Simulation summary

Formula & Case & Method & Remark & Result \\
\hline
gas-phase dissociative ionization e⁻ + WF5(OEt) → WF5⁺ + OEt + 2 e⁻ & - & r2SCAN-D4//ωB97X-D3(BJ) & not checked against measurements; a structure keeps a stray imaginary mode & reaction threshold energy from thermochemistry at 0 K 12.78 eV \\
InGaZnO4 in the amorphous state & Ga atom (bonded to 4 O; to 5 O without the defect; 3.81 Å from the defect) at interstitial H (charge +1; as a hydroxyl; nearest metals Ga at 2.3 Å, Zn at 2.6 Å, In at 2.8 Å, In at 2.9 Å and In at 3.0 Å) & LAK on r2SCAN geometries & such values missed their lab check; a learned potential made the glass; includes a lasting rearrangement of the glass & C_Q(⁷¹Ga) 26.0 MHz \\
(2×1)-reconstructed Ge(100) carrying one Cl on every dimer atom & etch step (*Ge)2(*GeCl)GeCl → the surface without it + GeCl2(g) (GeCl2 leaving, with its neighbour's Cl), A = 1.28 nm² per surface cell & rev-vdW-DF2//r2SCAN+rVV10 & r2SCAN+rVV10 missed its lab check on barriers; a lower path may exist; for the first to leave a perfect terrace; the products lie above the transition state; the saddle covers only part of the step & activation energy Ea 1.76 eV; Ea,overall (largest rise from any state to a later one, incl. desorption) 2.65 eV \\
gas-phase reaction Hf(NMe2)3(NEtMe) → Hf(NMe2)3 + NEtMe & - & CCSD(T)//PBE0-D3(BJ) & not checked against measurements & DH_298 (bond dissociation enthalpy) 399.3 kJ mol⁻¹ \\